DFT results

| crystal | space group | theory | result |
|---|---|---|---|
| sodium cerium actinium selenide (Na₃CeAc₂Se₆) | C2/m | r2SCAN+rVV10 | electron density-of-states effective mass 17 m0; effective density of states for electrons at room temperature 1.8e+21 per cm³; CB1–CB2 separation within the CBM spin channel 0.00 eV; effective hole mass for density of states calculations 23 m0; effective density of states at the valence band edge at room temperature 2.7e+21 per cm³; splitting between the top valence band and the next same-spin band 1.43 eV |
| indium zirconium sulfide (InZrS₂) | R3m | DFT (r2SCAN) | average volume of indium atoms by Bader partitioning 29.4 Å3; average volume of zirconium atoms by Bader partitioning 12.6 Å3; average volume of sulfur atoms by Bader partitioning 26.0 Å3 |
| NaLi2PbF8 | P2/m | DFT (r2SCAN) | electron density-of-states effective mass 8.0 m0; effective density of states for electrons at room temperature 5.7e+20 per cm³; CB1–CB2 separation within the CBM spin channel 2.26 eV; spin splitting between the conduction band edges 1.88 eV; hole effective mass mp* 5.3 m0; effective hole mass for density of states calculations 3.9 m0 |
| Zr₂Cu₄Zn₅ intermetallic | Fmmm | DFT (r2SCAN) | EFG tensor eigenvalue Vzz for Zr 7.18 ×10²¹ V/m²; electric field gradient asymmetry η at the zirconium nucleus 0.01; magnitude of the Zr quadrupole coupling constant 30.6 MHz; highest zero-field quadrupole resonance frequency of the Zr nuclei 9.17 MHz; EFG tensor eigenvalue Vzz for Cu -2.12 ×10²¹ V/m²; electric field gradient asymmetry η at the copper nucleus 0.48 |
| barium tin bismuth phosphide (Ba₂SnBiP) | P2₁/m | r2SCAN+rVV10 | C46 5.5 GPa |
| nickel manganese tin telluride (NiMnSnTe₃) | Cmcm | r2SCAN+rVV10 | Fermi-level DOS including spin-orbit effects 0.35 per eV per atom |
| cesium ruthenium oxide (Cs₃RuO₃) | Cmcm | r2SCAN+rVV10 | average Cs Bader charge 0.80 e; average Ru Bader charge 1.01 e; average O Bader charge -1.13 e |
| Sr₂RhPt₃Ga₄ intermetallic | P4̄m2 | DFT (r2SCAN) | E_f -0.92 eV per atom |
| TiPdZn intermetallic | P3̄m1 | DFT (r2SCAN) | real part of the relative permittivity at 633 nm -3.2; imaginary part of the relative permittivity at 633 nm 20 |
| manganese titanium telluride (MnTiTe₄) | P2/m | r2SCAN+rVV10 | n(Te 5p) per atom summed over filled states 4.4; centre of gravity of the occupied Te 5p states with respect to the Fermi energy -2.75 eV |
| CsCoHP₃O₁₀ | C2 | r2SCAN+U shifted to the HSE06 gap | refractive index extrapolated to infinite wavelength 1.64; electronic dielectric constant 2.71; refractive index at 589 nm 1.69; long-wavelength refractive-index anisotropy 0.092; 589 nm birefringence 0.132; V-number 13 |
| NaMg2TcN4 | Pmn21 | DFT (r2SCAN) | pressure coefficient of the band gap dE_g/dP 21.3 meV/GPa; calculated dE_g/d ln V -2.08 eV; calculated direct band gap deformation potential ∂Eg,dir/∂ln V -2.06 eV; bulk modulus (K) 97.4 GPa |
| LaGdCu₂O₂S₂ | P4mm | DFT (r2SCAN) | electron mass m* in the basal (ab) plane 0.41 m0; conduction-band effective mass along c 1.0 m0 |
| TbOI | P4/nmm | r2SCAN+rVV10 | minimum Tb–O interatomic distance 2.25 Å; minimum Tb–I interatomic distance 3.36 Å |
| Pt₄CuSn intermetallic | C2/m | DFT (r2SCAN) | bulk modulus 211 GPa |
| scandium zirconium silicide (Sc₃Zr₂Si₃) | P6₃/mcm | DFT (r2SCAN) | E_f -0.79 eV per atom |
| SrCaAg2P2 | P-3m1 | DFT (r2SCAN) | energy spacing of the two uppermost valence bands 0.00 eV |
| nickel gallium aluminum oxide (NiGaAlO₄) | Imma | r2SCAN+U | E_f -2.38 eV per atom |
| lanthanum scandium nickel arsenide (LaScNi₂As₂) | P3̄m1 | DFT (r2SCAN) | n(Ni 3d) per atom summed over filled states 8.9; centre of gravity of the occupied Ni 3d states with respect to the Fermi energy -2.03 eV; n(As 4s) per atom summed over filled states 1.5; centre of gravity of the occupied As 4s states with respect to the Fermi energy -11.86 eV; n(As 4p) per atom summed over filled states 3.9; centre of gravity of the occupied As 4p states with respect to the Fermi energy -4.04 eV |
| TiRhIrCu intermetallic | Pmmm | DFT (r2SCAN) | CIELAB lightness 84; colour parameter a* -1; CIELAB b* (+ yellow, − blue) -2; C* 2 |
| SrHfPd₂ intermetallic | P4/mmm | DFT (r2SCAN) | C11 138 GPa; C12 67.3 GPa; C13 49.5 GPa; C33 133 GPa; C44 24.4 GPa; C66 40.0 GPa |
| Zr2CuAl | P4/mmm | DFT (r2SCAN) | average Zr Bader charge 0.96 e; average Cu Bader charge -1.11 e; average Al Bader charge -0.80 e |
| chromium niobium molybdenum oxide (CrNbMoO₆) | C2/c | r2SCAN+U | minimum Nb–O interatomic distance 1.94 Å; minimum Cr–O interatomic distance 1.98 Å; minimum Mo–O interatomic distance 2.02 Å |
| cobalt titanium vanadium oxide (CoTiV₄O₁₂) | C2 | r2SCAN+U | magnetic Curie temperature 13 K; mean-field transition temperature TMF 19 K; Weiss temperature θW -5.8 K; magnon energy bandwidth 15 meV; spin stiffness D 86 meV Å²; exchange constant A 0.14 pJ/m |
| CaLaAl2Si2 | P-3m1 | DFT (r2SCAN) | EFG tensor eigenvalue Vzz for Si 0.21 ×10²¹ V/m²; electric field gradient asymmetry η at the silicon nucleus 0.00 |
| BaCa₂LaCo intermetallic | P4/mmm | DFT (r2SCAN) | C11 46.8 GPa; C12 1.7 GPa; C13 14.1 GPa; C33 49.6 GPa; C44 18.7 GPa; C66 9.6 GPa |
| gadolinium lutetium vanadium oxide (Gd₃LuV₄O₁₆) | C222 | DFT (r2SCAN) | n(Gd 5d) per atom summed over filled states 1.1; VBM-referenced center of mass of the occupied Gd 5d partial DOS -2.55 eV; n(Gd 4f) per atom summed over filled states 7.1; VBM-referenced center of mass of the occupied Gd 4f partial DOS -1.86 eV; n(Lu 5d) per atom summed over filled states 1.1; VBM-referenced center of mass of the occupied Lu 5d partial DOS -2.58 eV |
| Ta₅Nb₆Au intermetallic | Immm | DFT (r2SCAN) | Ta 5d partial density of states at the Fermi level per eV per Ta atom 0.82; Nb 4d partial density of states at the Fermi level per eV per Nb atom 0.85; Au 5d partial density of states at the Fermi level per eV per Au atom 0.13 |
| Ag₂AuIn intermetallic | I4̄m2 | DFT (r2SCAN) | absorptive part of the interband relative permittivity at 0.5 eV 35; absorptive part of the interband relative permittivity at 0.75 eV 37; absorptive part of the interband relative permittivity at 1 eV 11; absorptive part of the interband relative permittivity at 1.25 eV 5.5; absorptive part of the interband relative permittivity at 1.5 eV 6.6; absorptive part of the interband relative permittivity at 2 eV 11 |
| ScAu3Al2 | P63/mmc | DFT (r2SCAN) | Fermi-level DOS including spin-orbit effects 0.27 per eV per atom |
| Mo3RhB3 | Cmcm | DFT (r2SCAN) | unscreened free-carrier plasma energy ħω_p 3.51 eV; lowest bare plasma energy over all polarisations 2.99 eV; −ε1/ε2 at 633 nm 0.13; solar absorptance of an opaque sample 37 %; fraction of daylight transmitted by a 10-nm-thick film 17 %; hyperbolic window width 0.00 eV |
| Ba2NiAuAs2 | P-6m2 | r2SCAN+rVV10 | average Ba Bader charge 1.30 e; average Ni Bader charge -0.23 e; average Au Bader charge -0.63 e; average As Bader charge -0.87 e |